Simulation summary

Ag2Pd3O4 (P6/mmm) by DFT-HSE06 => volume 20 Å³ per atom
Rb2AuRhBr6 (Fm-3m) by HSEsol => volume 28 Å³ per atom
CsAs4O6Cl (P6/mmm) by r2SCAN+rVV10 => volume 19 Å³ per atom
MnCo2RhP2 (Pmn21) by DFT-PBE => volume 12 Å³ per atom
PaNiAsN (P4/nmm) by DFT-r2SCAN => volume 15 Å³ per atom
KCuFeSe2 (Cccm) by r2SCAN+rVV10 => volume 21 Å³ per atom
LuMg3 (P63/mmc) by DFT-r2SCAN => volume 24 Å³ per atom
Fe2Ga (P63/mmc) by DFT-PBE => volume 12 Å³ per atom